First-principles data

| formula | system | theory | remark | Ru 3d5/2 core-level shift with respect to the substrate line [eV] |
|---|---|---|---|---|
| clean RuAl(110) | surface Ru atom (bonded to H, 6 Al and 4 Ru, and to S of the adsorbate; 0.2 Å above the adsorbate-free surface's top heavy atom) beside reacted BuSH (split into C4H9S (on Ru) and H (on Ru)), coverage 1.00 per nm² | RPBE ΔSCF on r²SCAN+rVV10 geometries | its lab check passed, but had no case like this; other products may be lower | 0.40 |